Calculated properties

[PET-OMat-S (machine-learned potential)] (100) FeNi4 surface (space group C2/m, monoclinic), thickness t = 10.7 Å: surface energy γ = 2.43 J m-2
[HSE06] (110) Mg2PdBi surface (space group P4/mmm, tetragonal), thickness t = 9.3 Å (remark: doubtful: it includes the strain energy of another functional's geometry): surface energy γ = 0.66 J m-2
[MACE-MPA-0 (machine-learned potential)] (110) SrMg2Au surface (space group Cmcm, orthorhombic), thickness t = 16.4 Å: surface energy γ = 0.63 J m-2
[r2SCAN+rVV10] (11-20) KHS surface (space group R3m, rhombohedral), thickness t = 4.9 Å (remark: doubtful: it includes the strain energy of another functional's geometry): surface energy γ = 0.30 J m-2